Calculated properties

Q: What does r2SCAN give for rutile GeO2 (P42/mnm) doped with Si on 2.08% of the Ge sites (7.5×10²⁰ cm⁻³) (neutral dopants in a periodic supercell, undoped r2SCAN lattice parameters) (remark: not checked against measurements)?
A: The mean linear lattice strain if the cell were freed is -0.118 %, the lattice strain along c if the cell were freed is -0.147 %, the lattice strain perpendicular to c if the cell were freed is -0.104 %, the linear lattice strain per dopant density is -1.58 Å³ and the calculated change in the band gap from the dopants' lattice strain alone is 0.051 eV.

Q: What does r2SCAN give for nitrogen-doped Si3Ge (P-4m2) containing 2.5×10²⁰ cm⁻³ of substitutional N_Si (0.694% of that sublattice) (ordered alloy, periodic array of neutral dopants, site beside 4 Si, at the undoped r2SCAN lattice, site symmetry m) (remark: not checked against measurements)?
A: The mean linear lattice strain if the cell were freed is -0.150 %, the lattice strain along c if the cell were freed is -0.172 %, the lattice strain perpendicular to c if the cell were freed is -0.140 %, the linear lattice strain per dopant density is -5.98 Å³ and the calculated change in the band gap from the dopants' lattice strain alone is -0.008 eV.

Q: What does r2SCAN give for 2H-CdS (P6₃mc) with Cl substituting for 2.78% of the S, 5.5×10²⁰ cm⁻³ (ordered array of charge-neutral dopants, undoped lattice constants from r2SCAN+rVV10) (remark: not checked against measurements)?
A: The mean linear lattice strain if the cell were freed is 0.270 %, the lattice strain along c if the cell were freed is 0.366 %, the lattice strain perpendicular to c if the cell were freed is 0.222 %, the linear lattice strain per dopant density is 4.87 Å³ and the calculated change in the band gap from the dopants' lattice strain alone is -0.023 eV.

Q: What does r2SCAN give for F-43m AlSb containing 5.4×10²⁰ cm⁻³ of O_Sb defects (3.12% of Sb sites) (neutral impurity centers of point symmetry 3m, periodically repeated, lattice vectors from the r2SCAN+rVV10 pristine crystal) (remark: not checked against measurements)?
A: The mean linear lattice strain if the cell were freed is -0.651 %, the linear lattice strain per dopant density is -12.17 Å³ and the calculated change in the band gap from the dopants' lattice strain alone is -0.027 eV.

Task: estimate the r2SCAN result for cubic ZnS (F-43m) with Al on 6.25% of the Zn sites (1.6×10²¹ cm⁻³) (periodic array of neutral dopants, at the undoped r2SCAN lattice) (remark: not checked against measurements; rough, as the carriers share unlike valleys).
Answer: mean linear lattice strain if the cell were freed 0.346 %, linear lattice strain per dopant density 2.16 Å³ and calculated change in the band gap from the dopants' lattice strain alone -0.048 eV

Q: What does r2SCAN give for P-doped AlN (P63mc, 2.78% of N sites substituted, 1.3×10²¹ cm⁻³) (neutral dopants in a periodic supercell, undoped r2SCAN lattice parameters) (remark: not checked against measurements)?
A: The mean linear lattice strain if the cell were freed is 0.697 %, the lattice strain along c if the cell were freed is 0.721 %, the lattice strain perpendicular to c if the cell were freed is 0.685 %, the linear lattice strain per dopant density is 5.22 Å³ and the calculated change in the band gap from the dopants' lattice strain alone is -0.190 eV.

Task: estimate the r2SCAN result for cadmium-doped GaAlAs2 (P-4m2) containing 6.8×10²⁰ cm⁻³ of substitutional Cd_Al (6.25% of that sublattice) (ordered alloy phase, periodic dopants in the neutral charge state, lattice vectors of the r2SCAN-relaxed undoped host) (remark: not checked against measurements).
Answer: mean linear lattice strain if the cell were freed 0.210 %, lattice strain along c if the cell were freed 0.288 %, lattice strain perpendicular to c if the cell were freed 0.170 %, linear lattice strain per dopant density 3.06 Å³ and calculated change in the band gap from the dopants' lattice strain alone -0.022 eV

Q: What does r2SCAN give for Ge-doped ZnO (P63mc, 2.78% of Zn sites substituted, 1.2×10²¹ cm⁻³) (neutral dopant in a 3m configuration, repeated periodically, cell clamped at the dopant-free r2SCAN lattice) (remark: not checked against measurements; another form is close in energy, and other methods may prefer it)?
A: The mean linear lattice strain if the cell were freed is 0.268 %.

Task: estimate the r2SCAN result for InAlP2 (P-4m2) with 3.12% of the P sites occupied by C (6.8×10²⁰ cm⁻³) (ordered alloy phase, periodic dopants in the neutral charge state, lattice vectors of the r2SCAN-relaxed undoped host) (remark: not checked against measurements).
Answer: mean linear lattice strain if the cell were freed -0.487 %, lattice strain along c if the cell were freed -0.273 %, lattice strain perpendicular to c if the cell were freed -0.593 %, linear lattice strain per dopant density -7.15 Å³ and calculated change in the band gap from the dopants' lattice strain alone -0.036 eV